Computed values

compound; symmetry; system; theory; remark; result
aluminum nitride (AlN); -; Sc(Al) center, N_defect = 1E+20 cm-3, zero defect charge; r²SCAN + T-matrix and Boltzmann transport; this method missed its lab check; "mean phonon-defect scattering rate from the mass change alone (2 THz) 0.054 ns⁻¹; mean phonon-defect scattering rate from the mass change alone (3 THz) 0.31 ns⁻¹; mean phonon-defect scattering rate from the mass change alone (4 THz) 1.2 ns⁻¹; mean phonon-defect scattering rate from the mass change alone (6 THz) 13 ns⁻¹; mean phonon-defect scattering rate from the mass change alone (8 THz) 36 ns⁻¹; mean phonon-defect scattering rate from the mass change alone (12 THz) 27 ns⁻¹"
electron-impact dissociative attachment of ZrHF3 gas forming ZrF3 and H⁻; -; -; CCSD(T)//ωB97X-D3(BJ); not checked against measurements; thermochemical threshold energy at 0 K 2.43 eV
rhombohedral strontium subnitride (Sr2N); R-3m; r2SCAN-relaxed structure; DFT-r2SCAN; without dispersion, so weakly bound layers or chains may lie too far apart; "product ρλ of resistivity and mean free path (constant mean free path, along a) 26.1 ×10⁻¹⁶ Ω m²; product ρλ of resistivity and mean free path (constant mean free path, along c) 281 ×10⁻¹⁶ Ω m²; product ρλ of resistivity and mean free path (constant mean free path, from the conductivity's mean over directions) 37.4 ×10⁻¹⁶ Ω m²"
InGaZnO4 in a low-density amorphous state at 5.24 g/cm³; -; "O atom (bonded to 1 In, 1 Ga and 2 Zn; 3.55 Å from the defect) at an O vacancy (charge +2; the missing O was bonded to 1 Ga and 2 Zn; nearest metals Zn at 2.1 Å, Zn at 3.1 Å, Zn at 3.3 Å, Zn at 3.4 Å and In at 3.4 Å)"; LAK on r²SCAN geometries; "such values missed their lab check; a learned potential made the glass; includes a lasting rearrangement of the glass"; quadrupole coupling C_Q of ¹⁷O 4.10 MHz
pristine W(110) compared with an amorphous Si3N4 surface carrying 4.3 NH2 and 4.3 NH groups per nm²; -; "initial uptake of tricarbonyl(cycloheptatriene)molybdenum after the inhibitor (dimethylamino)trimethylsilane (100 Pa; a layer with a one-molecule gap in each cell wherever it stays), precursor gas at 10 Pa"; transition-state theory on optB88-vdW//r²SCAN+rVV10 (no better than guessing on published processes); "r2SCAN+rVV10 missed its lab check on sticking probabilities; first steps on ideal surfaces, not a film's selectivity; one patch of a glass that a learned potential made; the slab has a lower form; this approach missed its lab check on selectivity; uptake on W(110) may be too high"; "log10 of the uptake rate on W(110) over that on Si3N4 (150 °C) 12.3; log10 of the uptake rate on W(110) over that on Si3N4 (250 °C) 11.0; log10 of the uptake rate on W(110) over that on Si3N4 (350 °C) 10.1"
α-cristobalite SiO2(101) surface with 4.9 single silanol groups per nm²; -; "surface Si atom (bonded to 3 O, and to O of the adsorbate; 1.9 Å below the adsorbate-free surface's top heavy atom) beside reacted MeCHO (turned into C2H5O2 (with OH from the slab, on Si)), adsorbed at a surface density of 0.61 × 10¹⁴ per cm²"; PBEsol ΔSCF on r²SCAN+rVV10 geometries; "its lab check passed, but had no case like this; other products may be lower"; "core-level Si 2p3/2 binding energy (from the vacuum level of the adsorbate-free surface, calibrated to one measured line) 108.24 eV; core-level Si 2p3/2 binding-energy shift (relative to the substrate's own line) -0.16 eV"
Si(100)-(2×1):H with one H on each dimer atom; -; "etch step (*Si)2(*SiH)GeH + HCl(g) → (*Si)(*SiH)GeHCl + *SiH (HCl breaking the Ge-Si back bond; Ge in place of the reacting Si atom), 1.18 nm^2 surface supercell"; RPBE//r²SCAN+rVV10; not checked against measurements; reaction energy (from the separated reactants to the product) 0.51 eV
amorphous GaZnO_x (Ga/Zn = 1/2); -; "O atom (bonded to 1 Ga and 2 Zn; 3.23 Å from the defect) at an O vacancy (charge 0; the missing O was bonded to 4 Zn; nearest metals Zn at 1.5 Å, Zn at 1.5 Å, Zn at 1.8 Å, Ga at 2.9 Å and Zn at 3.0 Å)"; LAK on r²SCAN geometries; "such values missed their lab check; a learned potential made the glass"; quadrupole coupling C_Q of ¹⁷O 5.70 MHz